{"compound": "Be2PI", "space_group": "I-42d, tetragonal", "system": "neutral V_Be defect", "method": "r²SCAN", "vacancy-induced change in total magnetic moment [Bohr magnetons]": 0.00}
{"compound": "silver nickel oxide (AgNi4O8)", "space_group": "I4/m, tetragonal", "system": "neutral V_O defect", "method": "r²SCAN", "vacancy-induced change in total magnetic moment [Bohr magnetons]": 1.92}
{"compound": "NaSr4SiS4", "space_group": "Ccce, orthorhombic", "system": "neutral V_S defect", "method": "r²SCAN", "vacancy-induced change in total magnetic moment [Bohr magnetons]": 0.00}
{"compound": "monoclinic CuNb2O6", "space_group": "P2_1/c, monoclinic", "system": "neutral V_O defect", "method": "r²SCAN", "vacancy-induced change in total magnetic moment [Bohr magnetons]": 0.99}
{"compound": "MgGa2Si(BO3)4", "space_group": "R-3, rhombohedral", "system": "neutral V_O defect", "method": "r²SCAN", "vacancy-induced change in total magnetic moment [Bohr magnetons]": 0.00}
{"compound": "titanium chromium carbide (Ti2Cr2C3)", "space_group": "C2/m, monoclinic", "system": "neutral V_C defect", "method": "r²SCAN", "vacancy-induced change in total magnetic moment [Bohr magnetons]": 1.18}
{"compound": "V3(PO4)2", "space_group": "Cmc21", "system": "neutral V vacancy", "method": "r2SCAN+U", "vacancy-induced change in total magnetic moment [Bohr magnetons]": 2.82}
{"compound": "barium lanthanum zinc selenide (BaLa2ZnSe5)", "space_group": "I4/mcm, tetragonal", "system": "neutral V_Se defect", "method": "r2SCAN+rVV10", "remark": "unsure", "vacancy-induced change in total magnetic moment [Bohr magnetons]": 0.00}
{"compound": "KNa11BiNb3O16", "space_group": "Cm, monoclinic", "system": "neutral V_O defect", "method": "r2SCANh", "vacancy-induced change in total magnetic moment [Bohr magnetons]": 0.00}
{"compound": "lithium aluminum oxide (Li12Al13O26)", "space_group": "P-1, triclinic", "system": "neutral V_O defect", "method": "r²SCAN", "vacancy-induced change in total magnetic moment [Bohr magnetons]": 0.00}
{"compound": "lithium hafnium titanium nitride (Li8Hf3TiN8)", "space_group": "P-1, triclinic", "system": "neutral V_N defect", "method": "r²SCAN", "vacancy-induced change in total magnetic moment [Bohr magnetons]": 1}
{"compound": "barium iron sulfide (Ba2FeS4)", "space_group": "P-1, triclinic", "system": "neutral V_S defect", "method": "r2SCAN+rVV10", "vacancy-induced change in total magnetic moment [Bohr magnetons]": 0.00}
{"compound": "Th3Sc3Zr4Pt7Au3Pb7Sn3", "space_group": "R3m, rhombohedral", "system": "neutral V_Sn defect", "method": "r2SCAN+rVV10", "vacancy-induced change in total magnetic moment [Bohr magnetons]": 0.00}
{"compound": "magnesium indium telluride (Mg3In2Te4)", "space_group": "P-3m1, trigonal", "system": "neutral V_Te defect", "method": "r2SCAN+rVV10", "vacancy-induced change in total magnetic moment [Bohr magnetons]": 0.00}
{"compound": "strontium tungsten oxide (Sr3W2O9)", "space_group": "C2/c, monoclinic", "system": "neutral V_O defect", "method": "HSE", "vacancy-induced change in total magnetic moment [Bohr magnetons]": 0.00}
{"compound": "titanium vanadium gallium carbide (Ti2V2GaC3)", "space_group": "P6_3/mmc, hexagonal", "system": "neutral Vac_C defect", "method": "r²SCAN", "vacancy-induced change in total magnetic moment [Bohr magnetons]": 0.00}
{"compound": "barium tantalum oxide (Ba3Ta4O12)", "space_group": "Im-3m, cubic", "system": "neutral V_O defect", "method": "r²SCAN", "vacancy-induced change in total magnetic moment [Bohr magnetons]": 0.00}
{"compound": "titanium rhodium silicide (TiRhSi)", "space_group": "Pnma, orthorhombic", "system": "neutral V_Ti defect", "method": "r²SCAN", "vacancy-induced change in total magnetic moment [Bohr magnetons]": 0.00}
{"compound": "calcium indium nitride (CaInN)", "space_group": "Pmma, orthorhombic", "system": "neutral V_N defect", "method": "r²SCAN", "vacancy-induced change in total magnetic moment [Bohr magnetons]": 0.00}
{"compound": "copper palladium vanadium oxide (CuPdVO6)", "space_group": "P-42_1m, tetragonal", "system": "neutral Vac_O defect", "method": "r²SCAN", "vacancy-induced change in total magnetic moment [Bohr magnetons]": 1.24}
{"compound": "silver selenide (Ag2Se)", "space_group": "Cmcm, orthorhombic", "system": "neutral V_Ag defect", "method": "r²SCAN", "vacancy-induced change in total magnetic moment [Bohr magnetons]": 0.00}
{"compound": "Ag15Hg(AsO4)(SO4)3Te4", "space_group": "R3", "system": "neutral Ag vacancy", "method": "r²SCAN", "vacancy-induced change in total magnetic moment [Bohr magnetons]": 0.00}
{"compound": "luzonite-type InGa3N4", "system": "neutral V_In defect", "method": "r²SCAN", "vacancy-induced change in total magnetic moment [Bohr magnetons]": 3}
{"compound": "Sr3B2N4", "space_group": "Pm-3m", "system": "neutral N vacancy", "method": "r²SCAN", "remark": "unsure", "vacancy-induced change in total magnetic moment [Bohr magnetons]": 0.00}